{"compound": "SrNiO3", "space_group": "Pm-3m", "system": "(211) surface", "method": "RPBE", "ΔE_O (RPBE) [eV]": 2.22}
{"compound": "scandium palladium selenide (ScPd5Se)", "space_group": "P4/mmm, No. 123", "system": "(001) face", "method": "RPBE", "ΔE_O (RPBE) [eV]": 2.279, "ΔE_ads(OOH) at the RPBE level [eV]": 4.40, "relative adsorption energy E_ad(O) − E_ad(OOH) at the RPBE level [eV]": -2.12}